Within DFT-HSE06, the (100) surface of Hf2 In3 Ti4 (space group C2/m) (film thickness 6.9 Å) is found to have a calculated bandgap of 0.0 eV.